Computed values

wurtzite Zn0.67Mg0.33O with S on 8.33% of the anion sites, stress-free, one quasi-random Zn32Mg16O44S4 cell / HSE06 (remark: not checked against measurements) / squared thickness-mode coupling factor k_t²: 9.7 %
wurtzite-structure ZnS with 16.7% of its cation sites occupied by Cd, stress-free, one quasi-random Zn40Cd8S48 cell / LDA (remark: not checked against measurements) / squared thickness-mode coupling factor k_t²: 0.5 %
wz-GaN:Li,Zr with 8.33% Li and 16.7% Zr as percentages of all cation sites, stress-free, one quasi-random Ga36Zr8Li4N48 cell / HSE06 (remark: not checked against measurements) / squared thickness-mode coupling factor k_t²: 9.0 %
wz-GaN:Ca,Nb with 8.33% Ca and 4.17% Nb as percentages of all cation sites, stress-free, one quasi-random Ga42Ca4Nb2N48 cell / PBEsol (remark: not checked against measurements) / squared thickness-mode coupling factor k_t²: 2.9 %
wz-GaN:Be,Ge with 16.7% Be and 16.7% Ge as percentages of all cation sites, stress-free, one quasi-random Ga32Be8Ge8N48 cell / PBEsol (remark: not checked against measurements) / squared thickness-mode coupling factor k_t²: 0.9 %